We ran DFT-PBEsol on GeO2 (Ama2) and found that its onset of strong absorption (10 per μm) is 4.561 eV, its reflectance at 589 nm is 7.439 %, its refractive index at 589 nm is 1.750, its extinction coefficient at 589 nm is 0.000 and its refractive index at 193 nm is 1.561. In the lab, GeO2 (amorphous) shows a refractive index of 1.607 (at 589 nm).
We ran BEEF-vdW on Rh3NiGa2 (P-3m1, No. 164) (-2% [1-100] uniaxial strain) and found that its net moment is 0.2 μB per atom.
When NiAs-type BeTe is calculated with WC, the density of states within about 0.2 eV of the Fermi level is 0.167 states/eV per atom and the mean Fermi velocity is 5.559 10⁵ m/s.
We ran DFT (r2SCAN) on MgRh4CoGa2 (P4/mmm, No. 123) (+2.4% shear, axes [001] and [110]) and found that its net moment is 0.4 μB per atom.
We ran DFT-PBEsol on BaLuCuCoO5 (P4mm, No. 99) and found that its net moment is 0.0 μB per atom.
We ran SCAN+rVV10 on Cs2PdF6 (Fm-3m, No. 225) and found that its energy of formation is -2.4 eV per atom.
When HfSn2S5Se (Cm, No. 8) (under 0.5 GPa) is calculated with TASK, the mean electron mass is 0.85 electron masses.
We ran DFT-PBEsol on CaTiN2O8 (P-3, No. 147) (remark: doubtful: two programs disagree under PBEsol) and found that its mean electron mass is 4.25 electron masses.
We ran DFT (r2SCAN) on Cd6Au (R-3, No. 148) (in the Cd6Cu lattice) and found that its density of states within about 0.2 eV of the Fermi level is 0.252 states/eV per atom.
We ran DFT (r2SCAN) on ordered Hf2.5Zr0.5S (C2, No. 5) and found that its volume is 21 Å³ per atom.
We ran hybrid DFT (HSE06) on BaCaAl4O8 (Pm) (-0.75% biaxial strain in the (100) plane) and found that its calculated band gap is 6.1 eV.
We ran DFT (r2SCAN) on TmZnSn (P6_3/mmc, No. 194) (remark: doubtful: the cells may be in different spin or electronic states, so their differences needn't come from the stated change) and found that its volume is 23 Å³ per atom.